Simulation summary

| Compound | System | Method | Remark | ΔE‡_rev (adsorbed products) [eV] | Energetic span δE, max(E_j − E_i) with state j after state i, desorption included [eV] |
|---|---|---|---|---|---|
| hydroxylated anatase TiO₂(001) (4.7 terminal OH nm⁻²) | reaction O-H* + (O)2Ti(NMe2)2* → (O)3Ti(NMe2)* + HNMe2 (later ligand exchange; following O-H* + Ti(NMe2)4 → O-Ti(NMe2)3* + HNMe2 and then O-H* + O-Ti(NMe2)3* → (O)2Ti(NMe2)2* + HNMe2; the grafted Ti is bonded to two O of the surface), 1.28 nm² surface cell | ωB97M-V//r2SCAN+rVV10 | r2SCAN+rVV10 missed its lab check on barriers; a lower path may exist; other bonds change too; the proton has already passed before the step; the starting fragment isn't quite the equation's | 1.36 | 1.41 |